Computed values

PBEsol run on B interstitial at the (110) twin boundary of MnP-type NiSi, 1.47 solute atoms per nm² (remark: not checked against measurements) finished: segregation energy from the same sort of site in bulk NiSi (negative if bound) (most stable site) = -0.37 eV